First-principles data

Q: What does r2SCAN+rVV10 give for Sr<sub>2</sub>InGaSe<sub>5</sub> (strontium indium gallium selenide) (space group Cmc2<sub>1</sub>)?
A: The In 5s orbital occupancy per atom is 1.0, the mean energy of the filled indium 5s states measured from the valence band edge is -5.55 eV, the In 5p orbital occupancy per atom is 1.6, the Ga 4s orbital occupancy per atom is 1.0, the mean energy of the filled gallium 4s states measured from the valence band edge is -6.87 eV and the Ga 4p orbital occupancy per atom is 1.8.

Q: What does r2SCAN give for BaB<sub>2</sub>S<sub>3</sub>O<sub>13</sub> (space group Pnma)?
A: The O 2p orbital occupancy per atom is 4.9 and the mean energy of the filled oxygen 2p states measured from the valence band edge is -3.04 eV.

Task: estimate the r2SCAN+rVV10 result for Tl<sub>3</sub>NpSn<sub>2</sub>S<sub>6</sub> (thallium neptunium tin sulfide) (space group C2/m).
Answer: Tl 6s orbital occupancy per atom 1.9, occupied Tl 6s band centre relative to E<sub>F</sub> -4.76 eV, Tl 6p orbital occupancy per atom 0.9, Np 6d orbital occupancy per atom 2.4, Np 5f orbital occupancy per atom 3.9 and occupied Np 5f band centre relative to E<sub>F</sub> -1.18 eV

Task: estimate the r2SCAN result for CaScCu<sub>2</sub>Ga<sub>2</sub> intermetallic (space group P-3m1).
Answer: Sc 3d orbital occupancy per atom 2.0, occupied Sc 3d band centre relative to E<sub>F</sub> -1.98 eV, Cu 3d orbital occupancy per atom 9.7, occupied Cu 3d band centre relative to E<sub>F</sub> -3.16 eV, Ga 4s orbital occupancy per atom 1.4 and occupied Ga 4s band centre relative to E<sub>F</sub> -6.31 eV

Q: What does r2SCAN+U+rVV10 give for CoO<sub>2</sub> (cobalt oxide) (space group Cm)?
A: The Co 3d orbital occupancy per atom is 6.9, the mean energy of the filled cobalt 3d states measured from the valence band edge is -3.58 eV, the O 2p orbital occupancy per atom is 4.8 and the mean energy of the filled oxygen 2p states measured from the valence band edge is -3.05 eV.

Q: What does r2SCAN give for Sr<sub>2</sub>Zn intermetallic (space group I4/mmm)?
A: The Zn 3d orbital occupancy per atom is 10 and the occupied Zn 3d band centre relative to E<sub>F</sub> is -7.09 eV.

Q: What does r2SCAN give for Ca3Zn8Ga3 (space group Immm)?
A: The Zn 3d orbital occupancy per atom is 10, the occupied Zn 3d band centre relative to E<sub>F</sub> is -7.62 eV, the Ga 4s orbital occupancy per atom is 1.5, the occupied Ga 4s band centre relative to E<sub>F</sub> is -6.32 eV, the Ga 4p orbital occupancy per atom is 3.1 and the occupied Ga 4p band centre relative to E<sub>F</sub> is -3.07 eV.

Task: estimate the r2SCAN result for NiIrPt<sub>2</sub> intermetallic (space group Cmmm).
Answer: Ni 3d orbital occupancy per atom 8.7, occupied Ni 3d band centre relative to E<sub>F</sub> -2.17 eV, Ir 5d orbital occupancy per atom 7.9, occupied Ir 5d band centre relative to E<sub>F</sub> -3.40 eV, Pt 5d orbital occupancy per atom 8.9 and occupied Pt 5d band centre relative to E<sub>F</sub> -3.92 eV

Task: estimate the r2SCAN+rVV10 result for CaGa2Cl8 (space group C2/m).
Answer: Ga 4s orbital occupancy per atom 0.9, mean energy of the filled gallium 4s states measured from the valence band edge -7.53 eV, Ga 4p orbital occupancy per atom 1.5, Cl 3p orbital occupancy per atom 5.5 and mean energy of the filled chlorine 3p states measured from the valence band edge -1.33 eV

Task: estimate the r2SCAN+rVV10 result for BaYAgTe<sub>3</sub> (barium yttrium silver telluride) (space group C2/m).
Answer: Ag 4d orbital occupancy per atom 9.9, mean energy of the filled silver 4d states measured from the valence band edge -3.86 eV, Ba 5p orbital occupancy per atom 6.0, mean energy of the filled barium 5p states measured from the valence band edge -13.22 eV, Y 4d orbital occupancy per atom 1.8 and Te 5s orbital occupancy per atom 1.8

Task: estimate the r2SCAN result for Ir<sub>2</sub>MnAl intermetallic (space group P4/mmm).
Answer: Ir 5d orbital occupancy per atom 8.1, occupied Ir 5d band centre relative to E<sub>F</sub> -3.46 eV, Mn 3d orbital occupancy per atom 5.5, occupied Mn 3d band centre relative to E<sub>F</sub> -2.98 eV, Al 3p orbital occupancy per atom 2.3 and occupied Al 3p band centre relative to E<sub>F</sub> -4.84 eV

Task: estimate the r2SCAN result for durangite (NaAlAsO<sub>4</sub>F).
Answer: O 2p orbital occupancy per atom 5.1, mean energy of the filled oxygen 2p states measured from the valence band edge -2.29 eV, F 2p orbital occupancy per atom 5.7 and mean energy of the filled fluorine 2p states measured from the valence band edge -4.46 eV

Q: What does r2SCAN+rVV10 give for C2H7IN6 (space group Pna21)?
A: The I 5p orbital occupancy per atom is 5.7 and the mean energy of the filled iodine 5p states measured from the valence band edge is -0.45 eV.

Task: estimate the r2SCAN result for Mn<sub>2</sub>Ni<sub>3</sub>Ga intermetallic (space group P-3m1).
Answer: Ga 4p orbital occupancy per atom 2.9 and occupied Ga 4p band centre relative to E<sub>F</sub> -4.20 eV

Task: estimate the r2SCAN result for LaNiSb (lanthanum nickel antimonide) (space group P6<sub>3</sub>/mmc).
Answer: Sb 5s orbital occupancy per atom 1.5, occupied Sb 5s band centre relative to E<sub>F</sub> -9.78 eV, Sb 5p orbital occupancy per atom 3.7 and occupied Sb 5p band centre relative to E<sub>F</sub> -3.08 eV

Q: What does r2SCAN give for Ca<sub>3</sub>Mg<sub>2</sub>Ni<sub>2</sub>As<sub>4</sub> (calcium magnesium nickel arsenide) (space group P-3m1)?
A: The Ni 3d orbital occupancy per atom is 9.0, the occupied Ni 3d band centre relative to E<sub>F</sub> is -1.34 eV, the As 4s orbital occupancy per atom is 1.7, the occupied As 4s band centre relative to E<sub>F</sub> is -10.76 eV, the As 4p orbital occupancy per atom is 4.7 and the occupied As 4p band centre relative to E<sub>F</sub> is -2.65 eV.

Q: What does r2SCAN give for BaCuAlP<sub>2</sub> (barium copper aluminum phosphide) (space group Cmme)?
A: The Ba 5p orbital occupancy per atom is 6.0, the mean energy of the filled barium 5p states measured from the valence band edge is -13.86 eV, the Cu 3d orbital occupancy per atom is 9.8, the mean energy of the filled copper 3d states measured from the valence band edge is -2.29 eV, the Al 3p orbital occupancy per atom is 1.9 and the P 3p orbital occupancy per atom is 4.4.

Task: estimate the r2SCAN result for inverse perovskite AlTi<sub>3</sub>N.
Answer: Ti 3d orbital occupancy per atom 2.8, occupied Ti 3d band centre relative to E<sub>F</sub> -2.22 eV, Al 3p orbital occupancy per atom 2.6, occupied Al 3p band centre relative to E<sub>F</sub> -2.72 eV, N 2p orbital occupancy per atom 4.1 and occupied N 2p band centre relative to E<sub>F</sub> -5.62 eV

Q: What does r2SCAN give for SrCaRh<sub>2</sub>Zn intermetallic (space group Imm2)?
A: The Rh 4d orbital occupancy per atom is 8.9, the occupied Rh 4d band centre relative to E<sub>F</sub> is -1.70 eV, the Zn 3d orbital occupancy per atom is 10 and the occupied Zn 3d band centre relative to E<sub>F</sub> is -6.92 eV.

Task: estimate the r2SCAN result for NaMgAlS<sub>3</sub>O<sub>12</sub> (space group R3c).
Answer: Al 3p orbital occupancy per atom 0.8, mean energy of the filled aluminum 3p states measured from the valence band edge -7.08 eV, S 3p orbital occupancy per atom 1.2, mean energy of the filled sulfur 3p states measured from the valence band edge -6.52 eV, O 2p orbital occupancy per atom 5.0 and mean energy of the filled oxygen 2p states measured from the valence band edge -3.18 eV

Q: What does r2SCAN give for Ca<sub>2</sub>Ni<sub>4</sub>CuGe<sub>3</sub> (calcium nickel copper germanide) (space group P-4m2)?
A: The Ge 4p orbital occupancy per atom is 3.4 and the occupied Ge 4p band centre relative to E<sub>F</sub> is -3.30 eV.

Task: estimate the r2SCAN result for La<sub>2</sub>IrPdGe<sub>4</sub> (lanthanum iridium palladium germanide) (space group Amm2).
Answer: Pd 4d orbital occupancy per atom 9.2, occupied Pd 4d band centre relative to E<sub>F</sub> -3.86 eV, Ge 4s orbital occupancy per atom 1.4, occupied Ge 4s band centre relative to E<sub>F</sub> -8.82 eV, Ge 4p orbital occupancy per atom 2.7 and occupied Ge 4p band centre relative to E<sub>F</sub> -3.11 eV

Q: What does r2SCAN give for Ga<sub>2</sub>Pt<sub>2</sub>NiFeTi<sub>2</sub> (space group P-4m2)?
A: The Pt 5d orbital occupancy per atom is 8.9, the occupied Pt 5d band centre relative to E<sub>F</sub> is -4.57 eV, the Ga 4s orbital occupancy per atom is 1.2, the occupied Ga 4s band centre relative to E<sub>F</sub> is -7.84 eV, the Ga 4p orbital occupancy per atom is 2.7 and the occupied Ga 4p band centre relative to E<sub>F</sub> is -4.05 eV.

Q: What does r2SCAN give for K<sub>2</sub>ZnN<sub>4</sub>H<sub>8</sub> (space group P2<sub>1</sub>/c)?
A: The H 1s orbital occupancy per atom is 0.4 and the mean energy of the filled hydrogen 1s states measured from the valence band edge is -5.94 eV.